DFT results

Calculations on Sn2PbSiO8 in C2/m with DFT (PBEsol) yield a calculated smallest direct gap of 0.312 eV.
With r²SCAN+D3(BJ)-ATM, we obtain for tetragonal Cs2PoI6 in I4/m (under biaxial strain of +3% in the (001) plane) a calculated smallest direct gap of 2.111 eV.
Calculations on orthorhombic Ba3BrCl5 in Amm2 with optB88-vdW yield a calculated smallest direct gap of 4.330 eV.
With r2SCAN meta-GGA, we obtain for rhombohedral Ca2STe in R3m a calculated smallest direct gap of 2.818 eV.
With rMS-RPBEl, we obtain for trigonal CsYHgBr6 in P312 (at 1 gigapascals) a calculated smallest direct gap of 2.354 eV.
With r²SCANh, we obtain for monoclinic Ag2CdSnSTe3 in Cm (ε_[010] = -3%, uniaxial) a calculated smallest direct gap of 0.698 eV.
With DD-RSH-CAM, we obtain for tetragonal InScN2 in I-42d (cell parameters taken from InGaN2) a calculated smallest direct gap of 4.177 eV.
Calculations on orthorhombic oxygen (O) in Cmcm with vdW-DF-cx yield a calculated smallest direct gap of 1.192 eV.